DFT (LDA) gives wurtzite InN (P63mc) (at 1.5 GPa) a theoretical band gap of 0.0 eV. Measurements on InN (wurtzite, P63mc) at ambient pressure find a band gap of 0.7 eV (298 K, approximate).